Compound & Symmetry & Method & Density of states within about 0.4 eV of the Fermi level [states/eV per atom] \\
\hline
rocksalt yttrium monoselenide & Fm-3m, No. 225 & GGA-PBEsol & 0.495 \\
Co3PtSi4 & R3 & GGA-PBEsol & 0.349 \\